Calculated properties

1. W(110) (clean surface), surface W atom (bonded to 10 W, and to Cl of the adsorbate; level with the adsorbate-free surface's top heavy atom; one of 10 alike) beside the adsorbed product of the step MoCl3* → MoCl2* + Cl* (earlier: MoCl5 dissociates at its bond to Cl, then the fragment gives Cl to the face), coverage 0.88 per nm²: RPBE ΔSCF on r2SCAN+rVV10 geometries (remark: its lab check passed, but had no case like this; one Cl had left the Mo atom beforehand, which the equation doesn't show; the product may have lower forms) core-level W 4f7/2 binding energy (from the Fermi level, calibrated to one measured line) 31.18 eV, core-level W 4f7/2 binding-energy shift (relative to the substrate's own line) -0.21 eV